DFT results

clean α-Al2O3(0001) slab, surface Al atom (bonded to 3 O, and to I of the adsorbate; 0.4 Å above the adsorbate-free surface's top heavy atom; one of 3 alike) beside reacted TiI4 (split into I3Ti (on Al and O) and I (on Al)), coverage 0.73 per nm²
functional: PBEsol ΔSCF on r2SCAN+rVV10 geometries
remark: its lab check passed, but had no case like this; its calibration, in a metal, may not carry over; other products may be lower
core-level Al 2p3/2 binding energy (from the vacuum level of the adsorbate-free surface, calibrated to one measured line): 78.81 eV

Mo(110) whose terrace holds 0.9 F atoms per nm², etch step *MoF + *F → MoF2(g) (the Mo is an adatom, and takes F from the terrace), 1.12 nm² cell
functional: r2SCAN+rVV10
remark: the open-shell product is less sure
zero-point correction to the reaction energy (to the separated products): -0.04 eV